Simulation summary

[PBEsol] trigonal LaCoPoO₆ (11-20) surface [P312, no. 149], film 10.4 angstroms in thickness: specific surface energy = 0.84 J m⁻²
[BEEF-vdW] tetragonal intermetallic TiCoAl (100) surface [I4mm, no. 107], film 5.6 angstroms in thickness (remark: doubtful: it includes the strain energy of another functional's geometry): specific surface energy = 2.30 J m⁻²
[EAM (force field)] tetragonal intermetallic AgCuAl (100) surface [I4mm, no. 107], film 4.7 angstroms in thickness: specific surface energy = 1.27 J m⁻²
[PET-OMAD-S (machine-learned potential)] orthorhombic ordered AlP₀.₅As₀.₅ (100) surface [Pmn2₁, no. 31], film 3.9 angstroms in thickness: specific surface energy = 0.74 J m⁻²
[r²SCAN] NaLi2AgI4 [I-42m], (100) surface, 9.9 Å film (remark: doubtful: it includes the strain energy of another functional's geometry): specific surface energy = 0.32 J m⁻²
[r²SCAN] tetragonal intermetallic WNi₈ (001) surface [I4/mmm, no. 139], film 3.5 angstroms in thickness: specific surface energy = 2.72 J m⁻²
[PBEsol] BaPtGa2 [R-3m], (11-20) surface, 6.4 Å film: specific surface energy = 0.92 J m⁻²
[r2SCAN+rVV10] HfZr4Ag [P4/mmm], (110) surface, 6.6 Å film: specific surface energy = 1.84 J m⁻²
[LDA] rhombohedral Bi₂Se₃ (bismuth triselenide) [R-3c, no. 167], (0001) facet, film 13.0 angstroms in thickness (remark: doubtful: it includes the strain energy of another functional's geometry): specific surface energy = 0.42 J m⁻²
[SevenNet-0 (machine-learned potential)] BaAgF6 [R-3m], (11-20) surface, 11.3 Å film: specific surface energy = 0.10 J m⁻²
[PET-MAD-S 1.6 (machine-learned potential)] monoclinic intermetallic Zr₂Pt₂Ga (100) surface [C2/c, no. 15], film 13.3 angstroms in thickness: specific surface energy = 1.95 J m⁻²
[r2SCAN+SOC] monoclinic intermetallic Y₃Cu₂Zn₄ (001) surface [C2/m, no. 12], film 22.7 angstroms in thickness (remark: doubtful: it includes the strain energy of another functional's geometry): specific surface energy = 1.10 J m⁻²
[r2SCAN+SOC] monoclinic intermetallic SrCaAg (001) surface [C2/m, no. 12], film 14.5 angstroms in thickness: specific surface energy = 0.56 J m⁻²
[r²SCAN] In3BiTe [P21/m], (010) surface, 9.4 Å film (remark: doubtful: it includes the strain energy of another functional's geometry): specific surface energy = 0.18 J m⁻²
[r²SCAN] Ti2Pd3 [Cmcm], (100) surface, 21.1 Å film: specific surface energy = 1.98 J m⁻²
[SCAN+rVV10] monoclinic barium silver bismuth selenide (BaAgBiSe₃) [P2₁/m, no. 11], (010) facet, film 6.4 angstroms in thickness (remark: doubtful: it includes the strain energy of another functional's geometry): specific surface energy = 0.65 J m⁻²